Q: What does DFT (PBEsol) give for the solute element W at the (110)-oriented free surface of Mo (molybdenum) in #229 (unreconstructed, with the step along [1-11], on the vicinal (5 4 -1) surface with terraces 11.5 Å wide, one W per 8.1 Å of step, with W in place of a step-edge Mo atom)?
A: The magnetic moment of W is 0.0 μB.

Task: estimate the rev-vdW-DF2 result for solid Ti(C10H11)Cl3 (C10H11 has SMILES c1cc2c([cH-]1)C1CCC2C1) (molecular crystal, space group Pca21, 4 formula units per primitive cell).
Answer: mean Ti-Cl bond length 2.246 Å, mean Ti-C bond length 2.358 Å, shortest intermolecular Cl-H contact 2.60 Å, shortest intermolecular H-H contact 2.31 Å, shortest intermolecular Cl-C contact 3.53 Å and shortest intermolecular Ti-C contact 4.12 Å

Q: What does DFT (r2SCAN) give for an O atom (bonded to 2 In and 1 Zn; 3.45 Å from the defect) at interstitial H (charge +1; as a hydroxyl; nearest metals In at 2.5 Å, Ga at 2.7 Å, In at 2.7 Å, In at 2.9 Å and Ga at 2.9 Å) in amorphous multicomponent oxide with In, Ga and Zn cations in a mole ratio of 2:1:2 (remark: not checked against measurements; a learned potential made the glass; without the cell's charged background, about 0.2 eV higher per unit of positive charge; with the core hole its sign may differ)?
A: The initial-state O 1s binding-energy shift (relative to its element's mean in the defect-free film) is -0.27 eV and the initial-state O 1s binding-energy shift (relative to the same atom without the defect) is 0.11 eV.

Task: estimate the r2SCAN on HSE06 geometries result for an oxygen-on-carbon substitution next to an oxygen-on-carbon substitution in 4H-carborundum (4H polytype, charge -1, spin 1/2, on the hexagonal site of C and the hexagonal site of C, about C1 symmetry, nucleus: O with 3 Si at 1.74 to 1.93 Å, part of the defect, 3.97 Å from the atom with the most spin) (remark: in a test radical the isotropic part was over 25% off the all-electron value).
Answer: isotropic ¹⁷O hyperfine coupling a -15.0 MHz and axial ¹⁷O hyperfine coupling b (A∥ = a + 2b) -0.49 MHz

Q: What does LAK on r2SCAN geometries give for an O atom (bonded to 4 In at 2.11 to 2.23 Å) in amorphous In2O3 (defect-free, quenched sample 4) (remark: such values missed their lab check; a learned potential made the glass)?
A: The quadrupole coupling C_Q of ¹⁷O is 1.63 MHz.

Q: What does rev-vdW-DF2 give for a single O-for-Al substitution 4.4 Å under the mixed Al–Ir termination of IrAl(110) (O relaxes off the site) (remark: a whole plane shifted sideways, so it may depend on the slab's size)?
A: The height of O above the clean surface's top atoms is -3.27 Å, the displacement of O from the lattice site is 2.39 Å, the distance from O to the nearest Al is 1.87 Å, the distance from O to the nearest Ir is 2.01 Å, the Bader charge of O is -1.40 e and the largest displacement of a host atom is 0.67 Å.

Task: estimate the rev-vdW-DF2 result for the reaction Ru(tmm)* → Ru* + tmm* on Al-terminated RuAl(100) (tmm: trimethylenemethane).
Answer: Ru-C distance in the transition state (breaking bond) 3.27 Å, magnitude of the transition state's imaginary frequency (rigid slab) 75 cm-1, net Bader charge on the adsorbate in the transition state -2.78 e and zero-point correction to the forward barrier -0.07 eV

Q: What does PBE0-D3(BJ)//ωB97X-D3(BJ) give for GeCl2(OH)⁻ formation by electron attachment to gas-phase GeCl3(OH) with loss of a neutral chlorine atom (remark: not checked against measurements)?
A: The thermochemical threshold energy at 0 K is 0.40 eV.

Task: estimate the DFT (r2SCAN) result for a freestanding (10-10) thin film (t = 0.76 nm) of WC (tungsten monocarbide) in #187 (6 atomic layers, unlike faces with the top one C-terminated) (remark: a lower magnetic state may have been missed; magnetic here, unlike the bulk, perhaps spuriously; functionals differ widely on its moments).
Answer: largest atomic magnetic moment 0.21 μB, lowest atomic magnetic moment (negative if opposed to the largest) -0.04 μB and net sum of the atomic magnetic moments (per 6-atom cell) 0.31 μB

Task: estimate the transition-state theory on PBEsol with r2SCAN+rVV10's prefactor result for a single Ir adatom at a B-type step on Ir(111) with Mg in every other edge site (remark: the same calculation in r2SCAN+rVV10 missed its lab check on barriers; the adatom is metastable, as it's lower once it enters or rearranges the surface; the added element's arrangement is assumed).
Answer: rate per path of hopping along the step's foot (25 °C) 0.69 s⁻¹, rate per path of hopping along the step's foot (100 °C) 220 s⁻¹, rate per path of hopping along the step's foot (250 °C) 160000 s⁻¹ and rate per path of hopping along the step's foot (400 °C) 6.1e+06 s⁻¹

Q: What does LAK on r2SCAN geometries give for a Zn atom (neighbours O at 1.90, 1.95 and 2.02 Å; H at 1.68 Å; nearest metal Zn at 2.63 Å; 1.68 Å from the defect) at interstitial H (charge -1; as H on metal; nearest metals Zn at 1.7 Å, Zn at 1.7 Å, In at 2.5 Å, Ga at 3.0 Å and Zn at 3.2 Å) in amorphous multicomponent oxide with In, Ga and Zn cations in a mole ratio of 2:1:1 (remark: such values missed their lab check; a learned potential made the glass; usually not the lowest form at this charge)?
A: The quadrupole coupling C_Q of ⁶⁷Zn is -23.3 MHz and the field-gradient asymmetry η is 0.45.

Task: estimate the r2SCAN+rVV10 result for the band of the bend of OH bonded to Si (mixed with the motion of the slab's own bonds; Si-O stretch of OH bonded to Si; the 2nd highest in wavenumber of 3 such; one mode per cell) at the reacting site after the step O-H* + SiMe3Cl → O-SiMe3* + HCl on amorphous SiO2 surface carrying 4.1 × 10¹⁴ OH/cm² (1.5 nm² cell) (remark: such values missed their lab check in r2SCAN+rVV10; one small patch, and a learned potential made the glass; the product may have lower forms).
Answer: harmonic wavenumber 1062 cm-1

Q: What does ωB97M(2)//PBE0-D3(BJ) give for the gas-phase reaction Rh(MeCp)(CO)2 + NH3 → Rh(NH2)(CO)2 + MeCpH (remark: not checked against measurements)?
A: The reaction enthalpy at 298 K is 207.2 kJ/mol.

Q: What does PBEsol ΔSCF on r2SCAN+rVV10 geometries give for a Cl atom (bonded to Zr of the surface) of reacted Si2Cl6 (split into Cl4Si2 (on O and Zr) and 2 × Cl (on Zr)) on pristine monoclinic ZrO2(-111) (coverage 0.75 per nm²) (remark: its lab check passed, but had no case like this; other products may be lower)?
A: The core-level Cl 2p3/2 binding energy (from the vacuum level of the adsorbate-free surface, calibrated to one measured line) is 203.07 eV.

Task: estimate the transition-state theory on r2SCAN+rVV10 result for tricarbonyl(trimethylenemethane)ruthenium adsorbed on a full inhibitor layer of benzaldehyde (bound by benzaldehyde → C7H5O* + ½ H2; 2.5 per nm²), less one molecule per cell, on clean Ru(0001) surface (1.57 nm² cell) (remark: not checked against measurements; it binds more strongly between the inhibitors; with estimated vibrations).
Answer: Arrhenius activation energy of molecular desorption (250 °C) 0.70 eV, log10 of the prefactor of molecular desorption in s⁻¹ (250 °C) 17.6, log10 of the rate constant of molecular desorption in s⁻¹ (150 °C) 9.2, log10 of the rate constant of molecular desorption in s⁻¹ (250 °C) 10.9 and log10 of the rate constant of molecular desorption in s⁻¹ (350 °C) 11.9

Q: What does r2SCAN + T-matrix and Boltzmann transport give for an antimony-on-aluminum substitution in sapphire (aluminum(III) oxide) (charge +2, no free-carrier scattering, 1e20 defects/cm³, averaged over directions) (remark: this method missed its lab check on dopants that give free carriers; the defect's scattering is probably a little low)?
A: The reduction of the lattice thermal conductivity at 300 K is 28 % and the added thermal resistivity at 300 K is 9.6 m K/kW.